Calculations on Ti2Cd in I4/mmm, no. 139 (cell and coordinates from the r²SCAN meta-GGA) with r2SCAN meta-GGA yield a ρ₀λ product along a (constant mean free path approximation) of 16.4 ×10⁻¹⁶ Ω m², a ρ₀λ product along c (constant mean free path approximation) of 30.4 ×10⁻¹⁶ Ω m² and a ratio λ/⟨σ⟩ of mean free path to direction-averaged conductivity (constant λ) of 19.4 ×10⁻¹⁶ Ω m². With PBEsol ΔSCF on r²SCAN+rVV10 geometries, we obtain for a C atom (in C5H3F6O2; bonded to H, O and 2 C) of reacted hexafluoroacetylacetone (enol) (turned into C5H3F6O2 (with H from the slab, on Si)) on Si(111), with one H on each top Si atom (coverage 0.87 per nm²) (remark: its lab check passed, but had no case like this; other products may be lower) an EB(C 1s) (adsorbate-free surface E_vac = 0, calibrated to one experimental line) of 291.86 eV.